Computed values

We ran DFT (r2SCAN) on FeMn in Pm-3m, cubic (remark: doubtful) and found that its density is 7.829 g/cm³, its mean distance to the nearest neighbour is 2.481 Å, its lattice constant a is 2.864 Å and its mean distance from the Fe site to its 8 nearest neighbours is 2.481 Å.

When Pb3ZnS2Se2 in R3m, rhombohedral is calculated with DFT (PBEsol), the density is 7.754 g/cm³, the mean distance to the nearest neighbour is 2.831 Å, the lattice constant a is 4.081 Å, the lattice constant c is 40.48 Å and the mean distance from the Zn site to its 6 nearest neighbours is 2.691 Å.

When ScPt2Pd in P4/mmm, tetragonal is calculated with DFT (r2SCAN), the density is 14.30 g/cm³, the mean distance to the nearest neighbour is 2.806 Å and the mean distance from Sc to its 12 nearest neighbours is 2.812 Å.

We ran DFT (r2SCAN) on BaGeN2 in P4/nmm and found that its density is 6.388 g/cm³, its mean distance to the nearest neighbour is 2.125 Å, its lattice constant a is 3.927 Å, its lattice constant c is 8.024 Å and its mean distance from the Ge site to its first shell of neighbours is 1.809 Å.

We ran DFT (r2SCAN) on SbB3N4 in P-4m2 and found that its density is 5.322 g/cm³, its mean distance to the nearest neighbour is 1.677 Å, its lattice constant a is 2.636 Å, its lattice constant c is 9.438 Å and its mean distance from the Sb site to its 4 nearest neighbours is 2.477 Å.

When Mn4Fe2Si3Ge3 in Imm2, orthorhombic is calculated with DFT (r2SCAN), the density is 6.146 g/cm³, the mean distance to the nearest neighbour is 2.448 Å, the lattice constant a is 4.975 Å, the lattice constant b is 8.138 Å, the lattice constant c is 8.456 Å and the mean distance from Ge to its 6 nearest neighbours is 2.491 Å.

When BaPbSnO4 in Cmcm, orthorhombic is calculated with hybrid DFT (HSE06), the density is 7.967 g/cm³, the mean distance to the nearest neighbour is 2.187 Å, the lattice constant a is 5.807 Å, the lattice constant b is 13.02 Å, the lattice constant c is 5.815 Å and the mean distance from the Pb site to its 9 nearest neighbours is 2.822 Å.

We ran DFT (r2SCAN) on LiHg2TlSe2S2 in C2 and found that its density is 6.517 g/cm³, its mean distance to the nearest neighbour is 2.511 Å, its lattice constant a is 13.32 Å, its lattice constant b is 5.975 Å, its lattice constant c is 5.972 Å and its β of the conventional cell is 116.5 °.

When TaSn in P213, cubic is calculated with DFT (r2SCAN), the density is 12.48 g/cm³, the mean distance to the nearest neighbour is 2.753 Å, the lattice constant a is 5.423 Å and the mean distance from the Sn site to its 13 nearest neighbours is 3.113 Å.

We ran DFT (r2SCAN) on Mg5PdGa in P4/mmm, tetragonal and found that its density is 3.551 g/cm³, its mean distance to the nearest neighbour is 2.775 Å, its lattice constant a is 4.481 Å, its lattice constant c is 6.933 Å and its mean distance from the Ga site to its 12 nearest neighbours is 3.050 Å.

We ran DFT (r2SCAN) on PtIn4 in Pm-3m and found that its density is 7.806 g/cm³, its mean distance to the nearest neighbour is 2.806 Å, its lattice constant a is 5.183 Å and its mean distance from the Pt site to its 6 nearest neighbours is 2.591 Å.

We ran DFT (r2SCAN) on RuRh2Pt in I4/mmm, tetragonal and found that its density is 14.86 g/cm³, its mean distance to the nearest neighbour is 2.702 Å, its lattice constant a is 3.822 Å, its lattice constant c is 7.680 Å and its mean distance from the Ru site to its 12 nearest neighbours is 2.707 Å.

When TaVC2 in Pmmn, orthorhombic is calculated with DFT (r2SCAN), the density is 10.46 g/cm³, the mean distance to the nearest neighbour is 2.124 Å, the lattice constant a is 3.071 Å, the lattice constant b is 4.336 Å, the lattice constant c is 6.104 Å and the mean distance from the V site to its 6 nearest neighbours is 2.143 Å.

We ran DFT (PBEsol) on Ag3NbO4 in Imm2, orthorhombic and found that its density is 5.944 g/cm³, its mean distance to the nearest neighbour is 1.960 Å, its lattice constant a is 7.406 Å, its lattice constant b is 7.467 Å, its lattice constant c is 4.856 Å and its mean distance from the Ag site to its first shell of neighbours is 2.441 Å.

We ran DFT (r2SCAN) on InAl5N4P2 in R3 and found that its density is 3.382 g/cm³, its mean distance to the nearest neighbour is 1.969 Å, its lattice constant a is 5.950 Å, its lattice constant c is 17.66 Å and its mean distance from the P site to its 4 nearest neighbours is 2.348 Å.

We ran DFT (r2SCAN) on PbAgBi in P63mc, hexagonal and found that its density is 10.23 g/cm³, its mean distance to the nearest neighbour is 2.996 Å, its lattice constant a is 4.903 Å, its lattice constant c is 8.175 Å and its mean distance from the Pb site to its 9 nearest neighbours is 3.338 Å.

When Sn6S3Te2Se in Cm is calculated with DFT (PBEsol), the density is 5.983 g/cm³, the mean distance to the nearest neighbour is 2.861 Å, the lattice constant a is 7.302 Å, the lattice constant b is 12.71 Å, the lattice constant c is 7.270 Å and the β of the conventional cell is 110.0 °.

We ran DFT (r2SCAN) on Ta5NbN6 in P-62m and found that its density is 14.11 g/cm³, its mean distance to the nearest neighbour is 2.201 Å, its lattice constant a is 5.113 Å, its lattice constant c is 5.621 Å, its mean distance from Nb to its 6 nearest neighbours is 2.226 Å and its mean distance from Ta to its 6 nearest neighbours is 2.206 Å.

When Al3BAs4 in Pmm2, orthorhombic is calculated with hybrid DFT (HSE06), the density is 3.984 g/cm³, the mean distance to the nearest neighbour is 2.278 Å, the lattice constant a is 3.826 Å, the lattice constant b is 7.739 Å, the lattice constant c is 5.511 Å and the mean distance from the As site to its first shell of neighbours is 2.324 Å.

When TaAlRu3 in Cmcm, orthorhombic is calculated with DFT (r2SCAN), the density is 11.76 g/cm³, the mean distance to the nearest neighbour is 2.608 Å, the lattice constant a is 4.305 Å, the lattice constant b is 15.60 Å, the lattice constant c is 4.301 Å and the mean distance from the Al site to its 14 nearest neighbours is 2.823 Å.

When MgC2 (magnesium dicarbide) in C2/m, monoclinic is calculated with DFT (r2SCAN), the density is 2.208 g/cm³, the mean distance to the nearest neighbour is 1.570 Å, the lattice constant a is 6.569 Å, the lattice constant b is 3.436 Å, the lattice constant c is 6.686 Å and the β of the conventional cell is 105.6 °. When MgC2 (tetragonal, P42/mnm) is measured, the density is 2.1 g/cm³.

When SrZn2PtGe in I4mm, tetragonal is calculated with DFT (r2SCAN), the density is 8.132 g/cm³, the mean distance to the nearest neighbour is 2.678 Å, the lattice constant a is 4.342 Å, the lattice constant c is 10.53 Å and the mean distance from the Zn site to its 8 nearest neighbours is 2.827 Å.

When Al4P3Bi in R3m, rhombohedral is calculated with DFT (r2SCAN), the density is 3.700 g/cm³, the mean distance to the nearest neighbour is 2.410 Å, the lattice constant a is 4.008 Å, the lattice constant c is 39.67 Å and the mean distance from the Bi site to its 4 nearest neighbours is 2.640 Å.

We ran DFT (r2SCAN) on Zr3PbO8 in C222 and found that its density is 5.696 g/cm³, its mean distance to the nearest neighbour is 2.078 Å, its lattice constant a is 5.697 Å, its lattice constant b is 10.94 Å, its lattice constant c is 5.697 Å and its mean distance from Pb to its 6 nearest neighbours is 2.162 Å.